crystal  symmetry  functional  remark  result
Ga₂Nb₄GeC  No. 164  SevenNet-l3i5 (machine-learned potential)  doubtful: it relaxed to a cell whose proportions differ from the given one's by over 8%  Hill-averaged shear modulus GH 49.98 GPa; polycrystalline Young's modulus (Hill) 135.7 GPa; elastic constant C11 210.2 GPa; elastic constant C12 129.4 GPa; elastic constant C13 136.2 GPa; elastic constant C33 205.1 GPa
Mo₆NiTa₂  No. 12  EAM (force field)  -  Hill-averaged shear modulus GH 95.42 GPa; polycrystalline Young's modulus (Hill) 249.7 GPa; VRH Poisson's ratio 0.308; polycrystalline longitudinal sound velocity 5.426 km/s; transverse sound velocity vt of the polycrystalline aggregate 2.857 km/s; elastic-constant Debye temperature TD 379.6 K